HSE06 predicts that Au2In3 [P-3m1] (remark: doubtful: it includes the strain energy of another functional's geometry) has a formation energy of -0.18 eV/atom.
GGA-PBEsol predicts that LaYPt4Ga4 [P4mm] (1 + 1 superlattice) has a formation energy of -0.97 eV/atom.
SevenNet-l3i5 (machine-learned potential) gives TaNiPt [C2/m] (2 + 2 superlattice) a formation energy of -0.52 eV/atom.
GGA-PBEsol predicts that HfAuGa [F-43m] has a formation energy of -0.53 eV/atom.
HSE06 gives IrRuTi2 [Fm-3m] (remark: doubtful: it includes the strain energy of another functional's geometry) a formation energy of -0.97 eV/atom.
r2SCAN+rVV10 gives AgCuIn2Te4 [Pm] (superlattice with a 1 + 1 repeat) a formation energy of -0.27 eV/atom.
HSE06 gives Cu2LaNi [R3m] (remark: doubtful: it includes the strain energy of another functional's geometry) a formation energy of -0.19 eV/atom.
LDA gives Sr4SeSTe2 [Pmm2] (remark: doubtful: it includes the strain energy of another functional's geometry) a formation energy of -2.07 eV/atom.